{"compound": "ZrInSn", "space_group": "Cmcm", "method": "PET-MAD-S 1.6 (machine-learned potential)", "remark": "without LO-TO splitting", "ω_max(Γ) [cm^-1]": 205}